According to r2SCAN-D4//ωB97X-D3(BJ), the reactant complex of the gas-phase insertion ScBr3 + SiF2 → Sc(SiBrF2)Br2 (singlet) (remark: not checked against measurements) has an enthalpy at 298 K relative to the separated reactants of -115.3 kJ/mol.

At the PBE0-D3(BJ)//ωB97X-D3(BJ) level, the reactant complex of the gas-phase abstraction Ru(cymene)(chd) + OH → Ru(cyclo[CH2CHCHCHCHCH])(cymene) + H2O (doublet; chd: 1,3-cyclohexadiene, cymene: p-cymene) (remark: not checked against measurements) shows an enthalpy at 298 K relative to the separated reactants of -140.7 kJ/mol.

At the ωB97M-V//ωB97X-D3(BJ) level, the product complex of the gas-phase ligand exchange Ta(N(CH3)2)5 + Si2H6 → TaH(N(CH3)2)4 + CH3N(CH3)SiH2SiH3 (2S+1 = 1) (remark: not checked against measurements) shows an enthalpy at 298 K relative to the separated reactants of -12.5 kJ/mol.

According to r2SCAN-D4//ωB97X-D3(BJ), the reactant complex of the gas-phase insertion Ti(CH3)2Cp2 + SiH2 → Ti(SiH2CH3)(CH3)Cp2 (2S+1 = 1) (remark: not checked against measurements) has an enthalpy at 298 K relative to the separated reactants of -73.2 kJ/mol.

At the ωB97M-V//ωB97X-D3(BJ) level, the reactant complex of the gas-phase protolysis BBr2OH + H2O → BBr(OH)2 + HBr (singlet) (remark: not checked against measurements) shows an enthalpy at 298 K relative to the separated reactants of -34.0 kJ/mol.

According to PW6B95-D3(BJ)//ωB97X-D3(BJ), the reactant complex of the gas-phase protolysis Al(CH3CH(CH3)O)(CH3)2 + CH3OH → Al(CH3O)(CH3)2 + CH3CH(CH3)OH (2S+1 = 1) (remark: not checked against measurements) has an enthalpy at 298 K relative to the separated reactants of -80.4 kJ/mol.

According to ωB97M-V//ωB97X-D3(BJ), the product complex of the gas-phase abstraction Ru(C6H6)(chd) + F → Ru(cyclo[CH2CHCHCHCHCH])(C6H6) + HF (doublet; chd: 1,3-cyclohexadiene) (remark: not checked against measurements) has an enthalpy at 298 K relative to the separated reactants of -238.2 kJ/mol.

According to PBE0-D3(BJ)//ωB97X-D3(BJ), the intermediate complex on the reactant side of the transition state for the gas-phase insertion W(CH3)6 + SiH2 → W(SiH2CH3)(CH3)5 (2S+1 = 1) (remark: not checked against measurements) has an enthalpy at 298 K relative to the separated reactants of -48.2 kJ/mol.

At the PW6B95-D3(BJ)//ωB97X-D3(BJ) level, the reactant complex of the gas-phase abstraction Rh(EtCp)(CO)2 + NH2 → Rh(cyclo[C(CH2CH2)CHCHCHCH])(CO)2 + NH3 (doublet) (remark: not checked against measurements) shows an enthalpy at 298 K relative to the separated reactants of -14.6 kJ/mol.

According to ωB97M-V//ωB97X-D3(BJ), an intermediate of the gas-phase ligand exchange Ti(N(CH3)2)2Cl2 + BH3 → TiH(N(CH3)2)Cl2 + BH2N(CH3)2 (singlet state, after bond formation but before bond cleavage) (remark: not checked against measurements) has an enthalpy at 298 K relative to the separated reactants of -162.8 kJ/mol.

According to r2SCAN-D4//ωB97X-D3(BJ), the reactant complex of the gas-phase protolysis Al(CH3CH(CH3)O)(CH3)2 + CH3C(O)OH → Al(CH3CH(CH3)O)(CH3C(O)O)(CH3) + CH4 (2S+1 = 1) (remark: not checked against measurements) has an enthalpy at 298 K relative to the separated reactants of -91.1 kJ/mol.

According to r2SCAN-D4//ωB97X-D3(BJ), the reactant complex of the gas-phase abstraction SiH(N(CH3)2)3 + Cl → Si(N(CH3)2)3 + HCl (multiplicity = 2) (remark: not checked against measurements) has an enthalpy at 298 K relative to the separated reactants of -112.2 kJ/mol.

At the PW6B95-D3(BJ)//ωB97X-D3(BJ) level, the product complex of the gas-phase silylation MoH2Cp2 + Si2Cl6 → MoH(SiCl3)Cp2 + SiHCl3 (2S+1 = 1) (remark: not checked against measurements) shows an enthalpy at 298 K relative to the separated reactants of -121.5 kJ/mol.

According to PW6B95-D3(BJ)//ωB97X-D3(BJ), the prereaction complex for the ligand exchange TaH2Cl3(g) + AlH3(g) → TaH3Cl2(g) + AlH2Cl(g) (2S+1 = 1) (remark: not checked against measurements) has an enthalpy at 298 K relative to the separated reactants of -146.8 kJ/mol.

At the r2SCAN-D4//ωB97X-D3(BJ) level, the product complex of the gas-phase silylation Rh(acac)(cod) + SiHCl3 → Rh(SiCl3)(cod) + Hacac (singlet; Hacac: acetylacetone (enol), acac: acetylacetonate, cod: 1,5-cyclooctadiene) (remark: not checked against measurements) shows an enthalpy at 298 K relative to the separated reactants of -9.9 kJ/mol.

According to PBE0-D3(BJ)//ωB97X-D3(BJ), the initial complex formed between Hf(CH3O)3(NH2) and NH3 in the gas phase before protolytic cleavage to Hf(CH3O)2(NH2)2 and CH3OH (2S+1 = 1) (remark: not checked against measurements) has an enthalpy at 298 K relative to the separated reactants of -56.6 kJ/mol.

At the r2SCAN-D4//ωB97X-D3(BJ) level, the reactant complex of the gas-phase ligand exchange ReCl5 + Al(CH3)3 → Re(CH3)Cl4 + Al(CH3)2Cl (triplet) (remark: not checked against measurements; strong spin-orbit coupling is left out) shows an enthalpy at 298 K relative to the separated reactants of -34.7 kJ/mol.

At the ωB97M-V//ωB97X-D3(BJ) level, the product complex of the gas-phase ligand exchange Rh(Me-amd)(CO)2 + GeH4 → RhH(CO)2 + GeH3N(C(CH3)(NCH3))(CH3) (singlet; Me-amd: N,N'-dimethylacetamidinate) (remark: not checked against measurements) shows an enthalpy at 298 K relative to the separated reactants of -8.1 kJ/mol.

According to ωB97M-V//ωB97X-D3(BJ), the product complex for the gas-phase ligand-exchange reaction Rh(CH3)3F3 + Al(CH3)3 → Rh(CH3)4F2 + Al(CH3)2F (multiplicity = 2) (remark: not checked against measurements; a species has a lower, rearranged form) has an enthalpy at 298 K relative to the separated reactants of -353.3 kJ/mol.

According to ωB97M-V//ωB97X-D3(BJ), the product complex of the gas-phase abstraction Rh(MeCp)(chd) + F → Rh(cyclo[CH2CHCHCHCHCH])(MeCp) + HF (doublet; chd: 1,3-cyclohexadiene) (remark: not checked against measurements) has an enthalpy at 298 K relative to the separated reactants of -253.5 kJ/mol.

According to r2SCAN-D4//ωB97X-D3(BJ), the product complex (PC) for WH3(O)Cl + H2 → WH4(O) + HCl (protolysis, gas phase) (2S+1 = 1) (remark: not checked against measurements) has an enthalpy at 298 K relative to the separated reactants of 121.5 kJ/mol.

At the PW6B95-D3(BJ)//ωB97X-D3(BJ) level, the product complex for the gas-phase ligand-exchange reaction NbH3Cl2 + SiH4 → NbH4Cl + SiH3Cl (2S+1 = 1) (remark: not checked against measurements) shows an enthalpy at 298 K relative to the separated reactants of 40.5 kJ/mol.

According to ωB97M-V//ωB97X-D3(BJ), the product complex for the gas-phase ligand-exchange reaction Pt(CH3)F5 + Al(CH3)3 → Pt(CH3)2F4 + Al(CH3)2F (triplet state) (remark: not checked against measurements; a species has a lower, rearranged form; strong spin-orbit coupling is left out; a species is a high-lying triplet, not what would really form) has an enthalpy at 298 K relative to the separated reactants of -642.1 kJ/mol.

According to PBE0-D3(BJ)//ωB97X-D3(BJ), the prereaction complex for the ligand exchange Ta(CH3)2I3(g) + Al(CH3)3(g) → Ta(CH3)3I2(g) + Al(CH3)2I(g) (2S+1 = 1) (remark: not checked against measurements) has an enthalpy at 298 K relative to the separated reactants of -33.5 kJ/mol.